Calculated properties

Compound, Space group, Method, a [Å], Unit cell dimension b [Å], Unit cell dimension c [Å], ρ [g/cc], Mean nearest-neighbour distance [Å], Lattice parameter β (conventional cell) [deg]
PdNi3Ge2Si2, Pm, PBE, 5.396, 3.444, 5.914, 7.312, 2.350, 90.54